crystal & case & theory & remark & result \\
\hline
clean Mo(110) surface & surface Mo atom (bonded to 10 Mo, and to 2 C of the adsorbate; 0.1 Å above the adsorbate-free surface's top heavy atom; one of 3 alike) beside the adsorbed product of the step RuCp2 → Ru(C5H5)* + C5H5*, adsorbed at an areal density of 0.89/nm² & r2SCAN ΔSCF on r2SCAN+rVV10 geometries & its lab check passed, but had no case like this; the product may have lower forms & Mo 3d5/2 binding energy (referenced to the Fermi level, calibrated to one measured line) 227.83 eV; Mo 3d5/2 relative binding energy (substrate line set to zero) -0.07 eV; Mo 3d5/2 core-level shift excluding final-state screening, relative to the same line of the substrate 0.06 eV; relaxation contribution to the Mo 3d5/2 chemical shift with respect to the substrate peak -0.13 eV \\
OH-terminated amorphous HfO$_2$ (6.7 OH nm⁻²) & Mo atom (in Cl4MoO; bonded to O and 4 Cl, and to O of the surface) of reacted MoOCl4 (split into Cl3MoO (on O) and Cl (on Hf)), adsorbed at an areal density of 0.84/nm² & HSE06 ΔSCF on r2SCAN+rVV10 geometries & its lab check passed, but had no case like this; one small patch, and a learned potential made the glass; its calibration, in a metal, may not carry over; other products may be lower; less sure, as electrons probably drifted into a level that the hole pulls down; functionals disagree widely; less sure for a transition metal in a compound & molybdenum 3d5/2 ionisation energy referred to the adsorbate-free surface's vacuum level after calibration against a single measured line 238.06 eV \\
amorphous Al$_2$O$_3$ layer between (110)-oriented molybdenum electrodes with an additional 6.2 oxygen atoms per square nanometre & Mo atom (bonded to 11 Mo at 2.52 to 3.18 Å; bonded to the added Mo; in the electrode's outer plane) at Mo on Al's site (1.9 Å into the amorphous Al2O3 from the electrode's outer plane) in a stack & PBEsol ΔSCF on r2SCAN geometries & atoms' shifts narrowly missed their lab check; one small model of the interface; the stack has a lower, rebuilt form; includes a wider rearrangement of the stack & Mo 3d5/2 binding energy relative to the Fermi level, calibrated to one measured line 227.81 eV; shift in the molybdenum 3d binding energy from its average in the interior of the electrode in the structure without the defect -0.31 eV; Mo 3d ΔBE (initial-state part, ref. mean BE inside the electrode without the defect) -0.40 eV; core-hole relaxation part of the Mo 3d chemical shift with respect to the average line inside the electrode in the pristine structure 0.09 eV \\
amorphous HfO2 on monolayer MoS2 & mean line of the regular Mo atoms inside the monolayer MoS2 in a stack & r2SCAN ΔSCF on HSE06+D3(BJ) geometries & one small model of the interface & core-level Mo 3d5/2 binding energy (from the valence band maximum of monolayer MoS2, calibrated to one measured line) 228.40 eV \\
Ru(0001), with a quarter layer of O in hcp hollows (2×2) & Mo atom (bonded to O and 4 Cl, and to O of the surface) of intact adsorbed MoOCl4, coverage 0.99 per nm² & r2SCAN ΔSCF on r2SCAN+rVV10 geometries & its lab check passed, but had no case like this; its calibration, in a metal, may not carry over; at best metastable, as a reacted form is lower; less sure for a transition metal in a compound & Mo 3d5/2 binding energy (referenced to the Fermi level, calibrated to one measured line) 229.69 eV \\
amorphous SiO2 between Mo(110) electrodes with 1.8 more O per nm² & Mo atom (bonded to 1 O at 2.31 Å, 10 Mo at 2.56 to 3.30 Å and 1 Si at 2.80 Å; 3.9 Å from the defect's centre; 0.3 Å outside the electrode's outer plane) at Cl on O's site (2.0 Å into the amorphous SiO2 from the electrode's outer plane) in a stack & r2SCAN ΔSCF & atoms' shifts narrowly missed their lab check; one small model of the interface; the stack has a lower, rebuilt form; includes a wider rearrangement of the stack; atoms move off their sites & Mo 3d5/2 binding energy relative to the Fermi level, calibrated to one measured line 228.11 eV; shift in the molybdenum 3d binding energy from its average in the interior of the electrode in the structure without the defect 0.03 eV \\
clean RuAl(110) surface & Mo atom (bonded to 2 O and 2 Cl, and to 2 Ru and Al of the surface) of intact adsorbed MoO2Cl2, adsorbed at an areal density of 1.00/nm² & RPBE ΔSCF on r2SCAN+rVV10 geometries & its lab check passed, but had no case like this; partly dissociated, with a bond stretched by over 18%; its calibration, in a metal, may not carry over; at best metastable, as a reacted form is lower; less sure for a transition metal in a compound & Mo 3d5/2 binding energy (referenced to the Fermi level, calibrated to one measured line) 229.31 eV \\
clean Ir(111) surface & Mo atom (bonded to 5 Cl, and to 3 Ir of the surface) of intact adsorbed MoCl5, adsorbed at an areal density of 0.98/nm² & PBEsol ΔSCF on r2SCAN+rVV10 geometries & its lab check passed, but had no case like this; may be in another magnetic state; its calibration, in a metal, may not carry over; less sure for a transition metal in a compound & Mo 3d5/2 binding energy (referenced to the Fermi level, calibrated to one measured line) 228.63 eV \\
amorphous SiO2 with 2.1 OSiMe3 and 2.1 OH per nm² & Mo atom (in F5Mo; bonded to 5 F, and to C of the surface) of reacted MoF6 (split into CH3F5Mo (with CH3 from the slab, with no bond to the surface) and F (on Si)), adsorbed at an areal density of 0.69/nm² & PBEsol ΔSCF on r2SCAN+rVV10 geometries & its lab check passed, but had no case like this; one small patch, and a learned potential made the glass; the surface is metastable, as it has a lower form; its calibration, in a metal, may not carry over; other products may be lower; less sure, as electrons probably drifted into a level that the hole pulls down; functionals disagree widely; less sure for a transition metal in a compound & molybdenum 3d5/2 ionisation energy referred to the adsorbate-free surface's vacuum level after calibration against a single measured line 238.91 eV \\